Computed values

Sc2TaNbO8 (scandium tantalum niobium oxide) (space group C2)
functional: HSE
remark: doubtful: it includes the strain energy of another functional's geometry
energy of mixing from ScTaO4 and ScNbO4 in the C2/c structure: 0.236 meV/atom